Calculations on Zn on the Mg site (Zn_Mg) in orthorhombic ordered Mg0.75Zn0.25O (space group Cmmm, no. 65) (2a site (0, 0, 0), most favorable growth conditions for the defect) with r2SCAN with HSE06 band edges yield an E_form at the VBM (q = +1) of -0.63 eV and an E_form at the VBM (q = 0) of 0.17 eV.

With r2SCAN with HSE06 band edges, we obtain for a native Be interstitial (Be_i) in cubic Be3 Te4 Zn1 (space group P-43m, no. 215) (under the most favorable growth conditions for the defect) (remark: further charges may be stable) an E_form at the VBM (q = +1) of 1.64 eV and an E_form at the VBM (q = 0) of 3.03 eV.

Calculations on monoclinic B2 Ni3 O8 Pt1 (space group C2/m, no. 12) with r2SCAN+U yield a TCW of -16 K.

Calculations on tetragonal Au4 Ba1 Zn2 (space group I4/mmm, no. 139) with DFT-r2SCAN yield an electric field gradient Vzz at Au of 15.6 ×10²¹ V/m² and an asymmetry parameter of the electric field gradient at Au of 0.43.

With r2SCAN+rVV10 with HSE06 band edges, we obtain for single-layer BiOCl supported on RuAl(110) (remark: this method failed a lab check: a barrier's change between two contacts, against spectra) an n-type Schottky barrier height of -0.368 eV.

Calculations on orthorhombic C4 Fe1 La2 (space group Ibam, no. 72) with r2SCAN with spin–orbit coupling yield a Fe orbital moment for magnetization along the b axis of 0.059 μ_B and an orbital magnetic moment of iron with spins along c of 0.047 μ_B.

With r2SCAN+rVV10, we obtain for Im-3m Fe(100) on F-43m BP(100) a shortest distance across the interface of 2.05 Å.

With r2SCAN+rVV10 with HSE06 band edges, we obtain for a F-on-Se substitution (F_Se) in rhombohedral ordered GeTe0.25Se0.75 (space group R3m, no. 160) (remark: further charges may be stable) an ε(+1/0) − Ev of 0.36 eV and an Ec − ε(+1/0) of 0.00 eV.

With DFT-r2SCAN, we obtain for Mn2Au3Al3 (space group P63/mcm) an electric field gradient Vzz at Au of 21.6 ×10²¹ V/m² and an asymmetry parameter of the electric field gradient at Au of 0.55.

With r2SCAN with spin–orbit coupling, we obtain for tetragonal As1 Mn2 Pd8 (space group P4/mmm, no. 123) an orbital magnetic moment of manganese with spins along c of 0.014 μ_B and a Mn orbital magnetic moment (spin quantization axis along a) of 0.014 μ_B.

With DFT-r2SCAN, we obtain for orthorhombic Au1 Cu1 (space group Pmma, no. 51) a magnitude of the Au quadrupole coupling constant of 89.9 MHz and a highest NQR transition frequency for Au of 45.0 MHz.

With r2SCAN with spin–orbit coupling, we obtain for Cs2MnCl5 (space group I4mm) an orbital magnetic moment of manganese with spins along c of -0.007 μ_B and a Mn orbital magnetic moment (spin quantization axis along a) of 0.007 μ_B.

Calculations on orthorhombic Hf2 Pt1 Rh1 (space group Pmc2_1, no. 26) with DFT-r2SCAN yield an electric field gradient Vzz at Pt of 24.3 ×10²¹ V/m² and an asymmetry parameter of the electric field gradient at Pt of 0.56.

With DFT-r2SCAN, we obtain for tetragonal Al1 Au1 Ba1 Sn2 (space group I4mm, no. 107) a magnitude of the Au quadrupole coupling constant of 135 MHz and a highest NQR transition frequency for Au of 67.7 MHz.

With DFT-r2SCAN, we obtain for FrNaHgF6 (space group P312) an electric field gradient Vzz at Hg of 1.55 ×10²¹ V/m², an asymmetry parameter of the electric field gradient at Hg of 0.00, a magnitude of the Hg quadrupole coupling constant of 14.5 MHz and a highest NQR transition frequency for Hg of 7.26 MHz.

With DFT-r2SCAN, we obtain for monoclinic Co1 Pt5 (space group C2/m, no. 12) an average Bader volume per Pt atom of 15.8 Å³.

With DFT-r2SCAN, we obtain for CaMgAu4 (space group P6/mmm) an electric field gradient Vzz at Au of 20.6 ×10²¹ V/m² and an asymmetry parameter of the electric field gradient at Au of 0.00.

With DFT-r2SCAN, we obtain for monoclinic O8 P2 Sc1 Sr1 (space group C2/m, no. 12) a magnon stiffness of 337 meV Å² and an exchange constant A of 0.81 pJ/m.

Calculations on monoclinic Cd2 Ir1 Li3 O6 (space group C2/m, no. 12) with DFT-r2SCAN yield an electric field gradient Vzz at Ir of 5.62 ×10²¹ V/m², an asymmetry parameter of the electric field gradient at Ir of 0.44, a magnitude of the Ir quadrupole coupling constant of 111 MHz and a highest NQR transition frequency for Ir of 57.2 MHz.

With DFT-r2SCAN, we obtain for tetragonal Au1 Cu5 Pd2 (space group I4/mmm, no. 139) an electric field gradient Vzz at Au of 13.3 ×10²¹ V/m² and an asymmetry parameter of the electric field gradient at Au of 0.00.

Calculations on orthorhombic Co1 Cr1 Se2 (space group Pmm2, no. 25) with r2SCAN+rVV10 yield a single-axis rms displacement u_rms (Co, 298 K) of 0.103 Å, a single-axis rms displacement u_rms (Cr, 298 K) of 0.100 Å and a single-axis rms displacement u_rms (Se, 298 K) of 0.104 Å.

Calculations on V2PdPt (space group P4/mmm) with DFT-r2SCAN yield an electric field gradient Vzz at Pt of -0.66 ×10²¹ V/m² and an asymmetry parameter of the electric field gradient at Pt of 0.00.

Calculations on Sc2Fe3Ru (space group P63/mmc) with DFT-r2SCAN yield an incompressibility of 139 GPa.

Calculations on C19H16FN3O (space group P-1) with r2SCAN+rVV10 shifted to the HSE06 gap yield an Abbe no. of 9.9.

With r2SCAN+U, we obtain for monoclinic Ca1 Mn1 O12 P4 (space group C2/c, no. 15) (evaluated at temperature T = 300 K) a phonon frequency below which 90% of the heat is carried of 254 cm⁻¹.

Calculations on a vacancy on the Hf sublattice (V_Hf) in orthorhombic Hf1 O2 (space group Pca2_1, no. 29) (under the most favorable growth conditions for the defect) with r2SCAN with HSE06 band edges yield an E_form at the VBM (q = +3) of 4.18 eV.

With DFT-r2SCAN, we obtain for the 193Ir Mössbauer spectrum of YIrZn2 (space group Pnma) a QS(Ir) of 5.46 mm/s, an electric field gradient Vzz at Ir of 35.0 ×10²¹ V/m² and an asymmetry parameter of the electric field gradient at Ir of 0.26.

Calculations on the 197Au Mössbauer spectrum of Ca3La2Au2 (space group C2/m) with DFT-r2SCAN yield a QS(Au) of 2.31 mm/s, an electric field gradient Vzz at Au of 19.7 ×10²¹ V/m² and an asymmetry parameter of the electric field gradient at Au of 0.82.

With r2SCAN+rVV10, we obtain for monoclinic Cl6 Hg1 Pd1 Tl2 (space group C2/m, no. 12) an electric field gradient Vzz at Hg of -53.0 ×10²¹ V/m², an asymmetry parameter of the electric field gradient at Hg of 0.14, a magnitude of the Hg quadrupole coupling constant of 496 MHz and a highest NQR transition frequency for Hg of 249 MHz.

Calculations on ZnBeSi2N4 (space group I-4) with DFT-r2SCAN yield a highest linear electro-optical (Pockels) coefficient of 0.17 pm/V, a (n³r)_max of 1.68 pm/V and a maximum n³r/ε with ε along the applied field of 0.19 pm/V.

With DD-RSH-CAM, we obtain for a vacancy on the Se sublattice (V_Se) in cubic Rh1 Sb1 Se1 (space group P2_13, no. 198) an ε(+2/+1) − Ev of 0.16 eV, an Ec − ε(+2/+1) of 0.85 eV, an ε(+1/0) − Ev of 0.24 eV and an Ec − ε(+1/0) of 0.77 eV.

Calculations on rhombohedral Ba1 F6 Os1 (space group R-3, no. 148) with DFT-r2SCAN yield a magnitude of the Os quadrupole coupling constant of 1090 MHz and a highest NQR transition frequency for Os of 545 MHz.